DFT results

Formula  Case  Method  Remark  Result
a-Si3N4 with 4.3 NH2/nm² and 4.3 NH/nm²  MoO2Cl2 adsorbed on a full inhibitor layer of methanesulfonic acid (bound by MeSO3H + NH2* → CH3SO3* + NH3; 3.4 per nm²), slab cell with a surface area of 1.16 nm²  HSE06-D3(BJ)//r2SCAN+rVV10  not checked against measurements; one patch of a glass that a learned potential made; the slab has a lower form  molecular adsorption energy (negative if bound) -0.89 eV
Ruddlesden-Popper phase Sr2ZrO4  (001) film at -2% biaxial strain, space group Pbca, the ideal Ruddlesden-Popper cell's axes a ≤ b, single domain at 0 K and fixed strain  DFT (PBEsol)  not checked against measurements  mean static permittivity 24.9; static permittivity normal to the film 15.1; static permittivity along a 29.7; static permittivity along b 29.7; static permittivity along c 15.1
otherwise H-saturated Ge(110)  reaction SnH4(g) → SnH3* + H* (dissociative adsorption) at two bonded surface atoms (bare Ge and bare Ge), lateral cell area of 1.36 nm²  transition-state theory on RPBE//r2SCAN+rVV10  r2SCAN+rVV10 missed its lab check on barriers  log10 of the rate of crossing the barrier in s⁻¹ (from the gas at 1 Torr, per free site, 300 °C) -2.8; log10 of the rate of crossing the barrier in s⁻¹ (from the gas at 1 Torr, per free site, 400 °C) -2.0; log10 of the rate of crossing the barrier in s⁻¹ (from the gas at 1 Torr, per free site, 500 °C) -1.4
clean W(110) surface  surface W atom (bonded to 10 W, and to Cl and Mo of the adsorbate; level with the adsorbate-free surface's top heavy atom; one of 2 alike) beside intact adsorbed MoCl5, surface concentration Γ = 0.88 nm⁻²  RPBE ΔSCF on r2SCAN+rVV10 geometries  its lab check passed, but had no case like this; may be in another magnetic state; at best metastable, as a reacted form is lower  core-level W 4f7/2 binding energy (from the Fermi level, calibrated to one measured line) 31.12 eV; core-level W 4f7/2 binding-energy shift (relative to the substrate's own line) -0.27 eV
amorphous HfO2 with 6.7 OH per nm²  reaction O-H* + HfCp(OMe)3 → O-Hf(C5H5)(OMe)2* + MeOH (HfCp(OMe)3 = (cyclopentadienyl)trimethoxohafnium), 1.19 nm² cell  r2SCAN+rVV10  includes a surface proton's move; one patch of a glass that a learned potential made  length of the new Hf-O bond in the product 2.01 Å
amorphous InGaZnO4 (cooled at 270 K/ps)  Zn atom (neighbours O at 1.92, 2.02, 2.02 and 2.10 Å; nearest metal Zn at 2.79 Å; 4.15 Å from the defect) at interstitial H (charge 0; as H on metal; nearest metals Zn at 1.7 Å, Ga at 2.4 Å, Zn at 2.5 Å, Ga at 2.8 Å and In at 3.0 Å)  LAK on r2SCAN geometries  a learned potential made the glass; the structure isn't a minimum in HSE06; this form is never the stable one in HSE06  net s spin on the atom (in its PAW sphere) -0.001 electrons; net p spin on the atom (in its PAW sphere) 0.002 electrons; net d spin on the atom (in its PAW sphere) 0.007 electrons
amorphous phase of In-Ga-Zn-O with 2:3:1 cation stoichiometry  O atom (bonded to 1 In and 2 Ga; to 1 In, 2 Ga and 1 Zn without the defect; 3.82 Å from the defect) at an O vacancy (charge +2; the missing O was bonded to 1 In and 2 Ga; nearest metals In at 2.2 Å, Ga at 2.2 Å, Ga at 2.3 Å, In at 3.4 Å and Zn at 3.4 Å)  HSE06 on r2SCAN geometries  such values missed their lab check; a learned potential made the glass  quadrupole coupling C_Q of ¹⁷O 3.15 MHz
HfF(NH3) → Hf(NH3) + F (gas phase)  -  ωB97M-V//ωB97X-D3(BJ)  not checked against measurements  bond dissociation energy at 0 K 7.20 eV
hydroxylated monoclinic ZrO2(-111) surface bearing 4.5 bridging OH/nm²  etch step *Zr + *OH + HI(g) → *Zr-I + H2O(g) (HI turning OH into H2O), A = 1.33 nm² per surface cell  HSE06-D3(BJ)//r2SCAN+rVV10  not checked against measurements; no saddle was found; the barrier from the intact adsorbed state is unknown  overall barrier (largest rise from any state to a later one, desorption included) 0.83 eV
amorphous phase of In-Ga-Zn-O with 3:1:1 cation stoichiometry  O atom (bonded to 2 In, 1 Ga and 1 Zn at 1.86 to 2.29 Å), pristine structure from quench run 1  DFT (r2SCAN)  such values missed their lab check; a learned potential made the glass; the sign means little, as η is near 1  quadrupole coupling C_Q of ¹⁷O -3.08 MHz; field-gradient asymmetry η 0.94
amorphous phase of In-Ga-Zn-O with 4:2:3 cation stoichiometry  O atom (bonded to 1 In and 2 Ga; 3.60 Å from the defect) at interstitial H (charge -1; as H on metal; nearest metals Zn at 1.6 Å, Zn at 2.0 Å, Ga at 2.5 Å, In at 3.2 Å and In at 3.2 Å)  LAK on r2SCAN geometries  such values missed their lab check; a learned potential made the glass; usually not the lowest form at this charge  quadrupole coupling C_Q of ¹⁷O -4.78 MHz
Si (Fd-3m) with Tl on 1.56% of the Si sites (7.7×10²⁰ cm⁻³)  periodic array of neutral dopants, at the undoped r2SCAN lattice, no spin-orbit coupling  DFT (r2SCAN)  not checked against measurements  spectral weight kept by the unfolded band (at the Fermi surface) 66 %; share of the band on Tl (at the Fermi surface) 12 %; share of the band on the replaced atom before doping (at the Fermi surface) 1.6 %
cleavage of the Ge-H bond in GeH(GeH3)(OH)-H (Ge cluster model) by aqueous HF2⁻  extra explicit H2O: 3, etchant: 1 mol/L, pathway: direct, no adduct  ωB97M-V/SMD//B3LYP-D4  this method missed its lab check; the change with temperature is unreliable; ωB97M-V's barriers for Ge and SiGe are far above those from measured etch rates  Gibbs energy barrier at 80 °C (largest rise from the reactants or any minimum reached first) 127.7 kJ/mol; log10 of the Eyring rate per bond in s⁻¹ (80 °C, 1 mol/L of etchant) -6.0
dissociation of gas-phase LuCl⁺ into Lu⁺ and Cl  -  ωB97M-V//ωB97X-D3(BJ)  not checked against measurements  dissociation energy at 0 K 3.68 eV
Nb-terminated A15 Nb3Al(110) with a flat, clean surface  cleaved so that the top layer lies 0.92 Å above the next layer, (Al), 1×1 cell  r2SCAN + Boltzmann transport  this method missed its lab check on pure metals  diffuseness 1 - p of electron scattering (share of drift momentum lost, 0 if specular) 0.566; added resistivity times thickness per surface of a thick film (averaged over current directions) 8.24 μΩ cm nm; added resistivity times thickness per surface of a thick film (current along [001]) 6.37 μΩ cm nm; added resistivity times thickness per surface of a thick film (current along [1-10]) 10.13 μΩ cm nm; diffuseness 1 - p of electron scattering (share of drift momentum lost, 0 if specular) (before relaxation) 0.574; added resistivity times thickness per surface of a thick film (if it were fully diffuse) 14.56 μΩ cm nm
hydroxylated α-Al2O3(0001) slab carrying 15.3 bridging OH groups per square nanometer of surface  O atom (in a molecule with no bond to the surface; bonded to H and C; donating an H bond to O) of intact adsorbed HCOOH, surface concentration Γ = 0.73 nm⁻²  r2SCAN ΔSCF on r2SCAN+rVV10 geometries  not checked against measurements  core-level O 1s binding-energy shift (relative to O bonded to H and C in gaseous HCOOH) -2.96 eV; initial-state part of the O 1s shift (relative to O bonded to H and C in gaseous HCOOH) -1.41 eV; final-state (screening) part of the O 1s shift (relative to O bonded to H and C in gaseous HCOOH) -1.55 eV